Calculated properties

[LDA] HfZr2S3Se3, neutral Zr vacancy (site 2 of 2) in a sheet, 27-atom cell: calculated widest gap near the Fermi level = 1.261 eV, calculated gap between filled and empty levels = 1.261 eV